Calculations on an O atom (bonded to 1 In, 2 Ga and 1 Zn; 2.62 Å from the defect) at interstitial H (charge -1; as H on metal; nearest metals Ga at 1.6 Å, Zn at 1.8 Å, Zn at 2.5 Å, Ga at 2.6 Å and Zn at 2.7 Å) in amorphous InGaZnO4 quenched at 3 K/ps with r²SCAN (remark: such values missed their lab check; a learned potential made the glass; usually not the lowest form at this charge) yield a quadrupole coupling C_Q of ¹⁷O of 2.07 MHz and a field-gradient asymmetry η of 0.65.